Computed values

According to PBEsol ΔSCF on r²SCAN+rVV10 geometries, a surface O atom (bonded to Ga, and to Si of the adsorbate; 1.1 Å above the adsorbate-free surface's top heavy atom) beside reacted SiCl4 (split into Cl2Si (on O) and 2 × Cl (on Ga)) on bare (010) face of beta-Ga₂O₃ (adsorption density 0.73 nm⁻²) (remark: its lab check passed, but had no case like this; the surface is metastable, as it has a lower form; other products may be lower) has an O 1s binding energy (referenced to the vacuum level of the adsorbate-free surface, calibrated to one measured line) of 537.15 eV and an O 1s chemical shift referenced to the substrate's own O 1s line of 0.73 eV.